DFT results

## LaScGa (P4/nmm)
r2SCAN results
formation energy per atom: -0.54 eV/atom